DFT results

| formula | symmetry | theory | remark | result |
|---|---|---|---|---|
| tetragonal Zn₂SiSe₄ | I4̄2m, tetragonal | DFT (r2SCAN) | signs depend on the cell's orientation | r41^el -2.55 pm/V; r63^el -2.61 pm/V |
| monoclinic Rb₃VO(CO₃)(O₂)₂ | Cm, monoclinic | DFT (r2SCAN) | signs depend on the cell's orientation | r51^el -1.15 pm/V; r13^el -1.16 pm/V; r11^el -1.14 pm/V; r33^el -0.18 pm/V; r31^el -0.97 pm/V; r42^el -0.51 pm/V |